Within r2SCAN, ScLaSe₃ (No. 62) is found to have a ΔEf of -2.18 eV/atom.
Within r2SCAN, MgYCsTe₃ (No. 63) is found to have a ΔEf of -1.48 eV/atom.
Within HSE06, Ca₃Sb₂I₆ (No. 166) is found to have a calculated direct gap Eg^dir of 1.15 eV.
Within isotropic Eliashberg theory in PBEsol, Pb₂IrZr₆ (No. 189) is found to have an isotropic Eliashberg Tc of 3.4 K.